Formula & Symmetry & Case & Theory & 100 × F_cubic/F_harmonic at classical thermal displacements & 100 × τ_4ph⁻¹/τ_total⁻¹ for heat-carrying modes & off-diagonal contribution to lattice thermal conductivity in percent \\
\hline
CaAl2As2 & R-3m & at 600 K & r²SCAN & 26 & 14 & 3 \\